| Compound | Space group | Case | Method | Volume [Å³/atom] |
|---|---|---|---|---|
| Mn2VTe5 | Pbca | - | r2SCAN+rVV10 | 27.3 |
| trigonal ZnScN | P3 | - | r2SCAN | 12.5 |
| V2MoSe6 | P63/mmc | - | r2SCAN+rVV10 | 20.6 |
| XeBr2 | Cmce | no spin | r2SCAN+rVV10 | 35.8 |